First-principles data

* Si: silicon with 2 B added and 4 Si removed, in charge state −1, structure c706d8: r²SCAN total energy change from the initial state -0.28 eV